DFT results

Formula & System & Theory & Remark & Result \\
\hline
CH$_3$ adlayer on Si-terminated CoSi$_2$(111) & A = 1.12 nm² & rev-vdW-DF2 & not checked against measurements; the surface itself rearranges; lies above a mixture of thinner and denser layers in rev-vdW-DF2; the thin slab's top layer has slid & average binding energy per adsorbate at 5.4 per nm², with negative meaning bound -2.42 eV \\
an adlayer of cymene on Ru(10-11) & 1.59 nm² cell, cymene: p-cymene & optB88-vdW//rev-vdW-DF2 & not checked against measurements; at best metastable in rev-vdW-DF2; a forced packing, past saturation & average binding energy per adsorbate at 3.2 per nm², with negative meaning bound -0.17 eV; average binding energy per adsorbate at 3.8 per nm², with negative meaning bound 1.07 eV \\